DFT results

When an In atom (bonded to 5 O; 3.76 Å from the defect) at an O vacancy holding one H (charge -1; as H on metal; the missing O was bonded to 4 In; nearest metals In at 1.8 Å, In at 2.1 Å, In at 2.5 Å, In at 2.5 Å and Ga at 3.4 Å) in amorphous multicomponent oxide with In, Ga and Zn cations in a mole ratio of 4:1:1 is calculated with r²SCAN (remark: not checked against measurements; a learned potential made the glass; it may ionize in a larger cell; metals trap two of the electrons, and in HSE06 such forms are almost never as stable as charge +1; without the cell's charged background, about 0.2 eV higher per unit of positive charge; with the core hole its sign may differ), the initial-state In 1s core-level binding energy shift relative to the In average in the defect-free film is -0.23 eV and the initial-state chemical shift of the In 1s XPS binding energy from the same atom's defect-free value is 0.20 eV.